Computed values

At the HSE level, Cu2SiS3 in Cc (same cell size and shape as Cu2SiSe3) shows a mean distance to the nearest neighbour of 2.208 Å and a mean distance from the S site to its 4 nearest neighbours of 2.437 Å. According to GGA-PBEsol, FeIr2Ga3 in P4/mmm (same cell size and shape as FeCo2Ga3) has a mean distance to the nearest neighbour of 2.433 Å and a mean distance from the Ir site to its 8 nearest neighbours of 2.509 Å. At the HSE level, BaSrLaTaO6 in Cm ([001] axis strained by +3%, remaining dimensions unchanged) shows a mean distance to the nearest neighbour of 2.173 Å, a shortest distance from La to its first shell of neighbours of 2.384 Å and a longest distance from La to its first shell of neighbours of 2.441 Å. At the HSE level, M-Nb2O5 ([110] axis strained by +2%, remaining dimensions unchanged) shows a mean distance to the nearest neighbour of 1.851 Å, a shortest distance from O to its first shell of neighbours of 1.760 Å and a longest distance from O to its first shell of neighbours of 2.016 Å.